When the cubic SnNiPdTi(110) surface (F-43m, #216) (6.6-Å-thick slab) is calculated with PBEsol, the density of states within about 0.2 eV of the Fermi level is 0.977 states/eV per atom.
When the tetragonal CoMn3(110) surface (P4/mmm, #123) (5.9-Å-thick slab) is calculated with PBEsol (remark: doubtful), the density of states within about 0.2 eV of the Fermi level is 0.878 states/eV per atom, the spin polarisation near the Fermi level is 3.53 % and the largest spin moment on one atom is 3.018 μB.
When tetragonal FeMnYGe2 (I-4m2, #119) is calculated with r2SCAN+rVV10, the density of states within about 0.2 eV of the Fermi level is 0.550 states/eV per atom, the spin polarisation near the Fermi level is -32.73 % and the largest spin moment on one atom is 3.515 μB.
When the (100) surface of HfTi4C5 (C2/m) (8.9 Å film) is calculated with PBEsol, the density of states within about 0.2 eV of the Fermi level is 0.534 states/eV per atom.
We ran PBEsol on the (110) surface of Ta2Ni3 (P4/nmm) (4.4 Å film) and found that its density of states within about 0.2 eV of the Fermi level is 0.708 states/eV per atom.
When a (100) film of WMo (about 8 Å thick, with Ru for the outermost Mo) is calculated with HSE06, the density of states within about 0.2 eV of the Fermi level is 0.730 states/eV per atom.
When the monoclinic Ni5Ge(100) surface (C2/m, #12) (3.7-Å-thick slab) is calculated with HSE06 (remark: doubtful: the run may have ended in a false, metastable or unconverged electronic or spin state), the density of states within about 0.2 eV of the Fermi level is 0.221 states/eV per atom, the spin polarisation near the Fermi level is 38.51 % and the largest spin moment on one atom is 0.858 μB.
When a nanosheet of monoclinic SbVS4 (C2/m, #12) (1-layer) is calculated with r2SCAN+D3(BJ), the density of states within about 0.2 eV of the Fermi level is 0.320 states/eV per atom, the spin polarisation near the Fermi level is 80.47 % and the largest spin moment on one atom is 1.619 μB.